Computed values

We ran r2SCAN+rVV10 on GeBiSbTe4 (C2/m) and found that its volume is 31.9 Å³/atom. When neutral antisite Y on the Sc sublattice in Y2Sc2Ge2N (I4/mmm) (periodic cell with 35 atoms) is calculated with r2SCAN+SOC, the density of states within about 0.4 eV of the Fermi level is 0.601 states/eV per atom. When Sn substituting for Pd in PdCuGaO4 (Imma) (on 1 of 4 sublattice sites) is calculated with mBEEF (remark: doubtful: it includes the strain energy of another functional's geometry), the substitution energy is -2.67 eV. We ran mBJ on Bi substituting for Si in Na2CdSiSe4 (I-4) (on 1 of 4 sublattice sites) and found that its net spin moment of the cell is 1 μB and its largest spin moment on one atom is 0.179 μB. We ran PBEsol on B substituting for Si (site 1 of 2) in keatite (silica) (P43212) (on 1 of 12 sublattice sites) and found that its substitution energy is 4.12 eV. We ran rVV10 on a NaAuI3(010) slab (C2/m) (slab thickness = 8.1 Å) and found that its electron affinity is 5.30 eV. When Zr2V3Ir (R-3m) is calculated with r2SCAN, the lattice constant a is 5.181 Å and the lattice constant c is 12.78 Å. When CdPd3O4 (Pm-3n) is calculated with r2SCAN+rVV10, the density of states within about 0.4 eV of the Fermi level is 0.173 states/eV per atom.